First-principles data

When ordered Sn₀.₅Si₀.₅Se₂ [C2] is calculated with PBE, the electron effective mass is 0.48 m_0.
We ran LAK on GeZrTi₂O₈ [Imm2] (fixed HfZrTi₂O₈ cell) and found that its electron effective mass is 0.98 m_0.
We ran PBEsol on ZrTiO4 [P-4m2] (at 2 GPa) (remark: doubtful) and found that its electron effective mass is 1.03 m_0.
When YLiPCl [R3m] (+2.25% (0001) biaxial strain) is calculated with AM05, the electron effective mass is 0.84 m_0.
We ran LDA on TiInScSiO₇ [P1] (fixed ScInGeSiO₇ cell) and found that its electron effective mass is 0.79 m_0.
When AuNaC₂N₂ [R3̄] is calculated with r2SCAN, the electron effective mass is 0.26 m_0.
When cubic lead(II) zirconate is calculated with TPSS, the electron effective mass is 0.27 m_0.
When InGa2Al3Sb6 [P31m] (-3.6% uniaxial strain along [0001]) is calculated with PBE (remark: doubtful: the gap is so narrow that the bands may be inverted), the electron effective mass is 0.11 m_0.
When ordered GaP₀.₅As₀.₅ [Pmn2₁] is calculated with r2SCAN (remark: doubtful), the electron effective mass is 0.09 m_0.
We ran AM05 on GeTiO₄ [P312] ((0001)-plane biaxial strain: +1%, cell clamped out of plane) and found that its electron effective mass is 1.70 m_0.
When Cd₂MgSSe₂ [P3̄m1] is calculated with PBEsol (remark: doubtful: the gap is so narrow that the bands may be inverted), the electron effective mass is 0.21 m_0.
We ran r2SCAN on CsRbZrCl6 [F-43m] (remark: doubtful) and found that its electron effective mass is 2.51 m_0.
When Zr₂SnSrO₆ [Pmm2] is calculated with PBEsol, the electron effective mass is 0.79 m_0.
When rubidium auride [Pm3̄m] (fixed CsAu cell) is calculated with PBE+SOC, the electron effective mass is 0.30 m_0.
When strontium monoxide [P4/nmm] is calculated with PBE+D3(BJ), the electron effective mass is 0.38 m_0. Experimentally, SrO (Fm-3m) has an electron mass of 0.77 m_e (polaron, Hall mobility).
When wurtzite cadmium(II) telluride (+3% (0001) biaxial strain) is calculated with revPBE, the electron effective mass is 0.05 m_0. In experiments on unstrained CdTe (zincblende, F-43m), the electron mass is 0.096 m_e (298 K).